Calculations on GdCrOSe2 in C2/m with DFT (r2SCAN) yield a DOS at the Fermi level of 0.051 per eV per atom.